Calculations on the (001) surface of Hf2Sb in I4/mmm (14.2 Å film) with HSE06 yield a work function φ of 4.2 eV.

Calculations on an In4P3Sb(11-20) slab in R3m (6.4 Å thick film) with r2SCAN yield a mean nearest-neighbor separation of 2.575 Å, a film thickness (nucleus to nucleus) of 5.288 Å and a min. internuclear distance of 2.516 Å.

With HSE03+SOC, we obtain for a Sc3Ir2Cu(110) slab in P4/mmm (6.7 Å thick film) a work function φ of 3.9 eV.

Calculations on MgAgInSeS2 in Cm with HSE06 yield a calculated electronic band gap of 1.6 eV.

With r2SCAN, we obtain for a Hf5C4N(100) slab in C2/m (4.7 Å thick film) a mean nearest-neighbor separation of 2.083 Å, a film thickness (nucleus to nucleus) of 3.461 Å and a min. internuclear distance of 2.044 Å.

With BEEF-vdW, we obtain for Ga substituting for Nb (12-fold site) in Nb3B2 in P4/mbm (1 in 18) (remark: doubtful: it includes the strain energy of another functional's geometry) a substitution energy of 0.8 eV.

With PBEsol, we obtain for ZrTi6SnSi3 in R3m a DOS within ~0.4 eV of EF of 0.923 states/eV per atom and a mixing energy relative to ZrTi6Sn4 and ZrTi6Si4 in the R-3m structure of -5.122 meV atom⁻¹.

With HISS, we obtain for neutral interstitial Pt in La6IrCoPt2 in R3 (cell size N_atoms = 30) a DOS within ~0.4 eV of EF of 0.594 states/eV per atom.

With PBEsol, we obtain for an InGeI3(110) slab in Cmcm (16.5 Å thick film) a calculated lowest direct band-gap energy E_dir of 1.651 eV.

Calculations on Ca3SbBr3 in Pm-3m with r2SCAN yield a photon energy at which the absorption coefficient reaches 10 μm⁻¹ of 2.486 eV, a spectral reflectance at 589 nm of 20.13 %, an index of refraction n for 589 nm light of 2.611, an index of refraction n for 193 nm light of 2.075 and a 193 nm extinction coefficient of 0.827.

With r2SCAN, we obtain for Sr2Ca2MgZn3 in Fmmm an average distance from Ca to its 14 nearest neighbors of 3.552 Å.

Calculations on As substituting for S (site 3 of 3) in Sn2S3Se in Cm (doped with 5.56% arsenic) with rev-vdW-DF2 (remark: doubtful: the moment doesn't fit the electron count, so bands are partly filled on this k-mesh) yield a M_tot per cell of 0.538 μB and a highest spin moment of any atom of 0.081 μB.

With HSE03+SOC, we obtain for a TiIrPt(11-20) slab in P6_3/mmc (8.7 Å thick film) a DOS within ~0.2 eV of EF of 0.445 states/eV per atom.

With HSE06, we obtain for a neutral Pt-on-Sn antisite defect in La2Pt3Sn in P6_3/mmc (supercell size: 36 atoms, reference: pure elements) (remark: doubtful: it includes the strain energy of another functional's geometry) a formation energy E_f of 0.3 eV.

With PBEsol, we obtain for the (001) surface of ZrAg4 in Immm (7.3 Å film) a surface energy of 1.1 J/m^2.

With r2SCAN, we obtain for the neutral vanadium vacancy (site 2 of 2) in V2TaNbO8 in Cmm2 (cell size N_atoms = 24) a DOS within ~0.4 eV of EF of 0.097 states/eV per atom, a DOS spin polarization near EF of 99.78 %, a M_tot per cell of 3 μB and a highest spin moment of any atom of 1.174 μB.

Calculations on In3Ga2P4As in I-4m2 with mTASK yield a calculated maximum bandgap in the neighbourhood of the Fermi energy of 1.756 eV and a calculated energy separation between the highest filled and lowest empty states of 1.756 eV.

Calculations on ZrTi2Te6 in P-31m with HSE06 yield a DOS within ~0.2 eV of EF of 0.241 states/eV per atom.

With r2SCAN, we obtain for Mn substituting for Ti (site 3 of 4) in WTi2C2Si in P3m1 (1 in every 16 substituted) (remark: doubtful: the cells may differ in a second way, such as a distortion that only some of them made, so their differences needn't come from the stated change) a substitution energy of 1.8 eV.

With r2SCAN, we obtain for a neutral La interstitial in LaY3As4 in Cmmm (32-atom cell, from the pure elements) a formation energy E_f of 3.5 eV.

Calculations on the neutral S vacancy in W3MoS2Te6 in Pmm2 (cell size N_atoms = 24) with HSE06 yield a calculated maximum bandgap in the neighbourhood of the Fermi energy of 0.234 eV and a calculated energy separation between the highest filled and lowest empty states of 0.234 eV.

With r2SCAN, we obtain for Si substituting for Ge (site 1 of 5) in Ti4GaGe7 in C2 (1 in every 28 substituted) a substitution energy of -0.1 eV.

With MS0, we obtain for an In2AlSb3(100) slab in Cmc2_1 (8.9 Å thick film) a work function φ of 4.5 eV.

With r2SCAN, we obtain for a TaVSi(001) slab in Pnma (15.7 Å thick film) a DOS within ~0.2 eV of EF of 0.551 states/eV per atom.